Simulation summary

formula, space group, case, theory, remark, result
rhombohedral Ti2CO, R-3m, -1% biaxial strain in the (11-20) plane, DFT (PBE), -, volume per atom 10.0 Å^3/atom
monoclinic HfSnS4, P2/m, -, DFT (PBE), doubtful: it includes the strain energy of another functional's geometry, formation energy -0.92 eV/atom
tetragonal Gd4NiAs, P4/mcc, -, PBE+U, -, largest on-site spin moment 7.100 μ_B
orthorhombic Ge3Si3N8, Imm2, "+3% biaxial strain in the (001) plane, other dimensions held", DFT-LDA, without LO-TO splitting, highest-frequency Γ mode without LO–TO splitting 846 cm⁻¹
cubic Sr2CaMoO6, Fm-3m, at 4.5 GPa, DFT (PBE), -, unit-cell edge length a 8.226 Å; calculated density 4.860 g/cm^3; mean nearest-neighbour distance 2.139 Å
GaAlBi2, P-4m2, -, PET-OMAD-S (machine-learned potential), -, elastic stiffness constant C44 26.42 GPa; isotropic Poisson ratio (VRH) 0.295; isotropic aggregate V_P 3.186 km/s; transverse elastic wave velocity in the polycrystal 1.717 km/s; elastic Debye temperature θ_D 179.9 K
LiBS2, I-42d, -, DFT (PBE), -, directional harmonic mean hole mass ⟨1/m_h*⟩⁻¹ 0.495 m0
monoclinic Mg2CdZnSe4, Pm, -, DFT (PBEsol), -, B_0 52 GPa
TiWTaC3, C2/m, -, PW91, doubtful: it includes the strain energy of another functional's geometry, formation energy -0.54 eV/atom
monoclinic Ti2SiGe, C2/m, -1.2% biaxial strain in the (001) plane, DFT (PBE), -, lowest ω_opt(Γ) (< 0 if imaginary) 72.95 cm⁻¹
MnFe2Ni9, Cmmm, +1.5% biaxial strain in the (100) plane, PET-OMat-S (machine-learned potential), -, volume per atom 11.3 Å^3/atom
Mn2NiZnAl4, Pmmm, -3% biaxial strain in the (001) plane, SevenNet-0 (machine-learned potential), -, volume per atom 13.2 Å^3/atom
Ga2Ru, P4/mmm, -, rSCAN, -, N(E) within ~0.2 eV of E_F 0.338 states/eV per atom; ⟨v_F⟩ 9.030 10⁵ m/s
CdZnSe2, P-4m2, -, MACE-MPA-0 (machine-learned potential), -, volume per atom 26.8 Å^3/atom
cubic gold dioxide (AuO2), Fd-3m, -, MACE-MPA-0 (machine-learned potential), -, volume per atom 16.3 Å^3/atom
Cu5NiSn2, Pmm2, +2.4% uniaxial strain along [001], DFT (PBEsol), -, N(E) within ~0.2 eV of E_F 0.339 states/eV per atom; uniaxial tensile stress (negative in compression) 2.227 GPa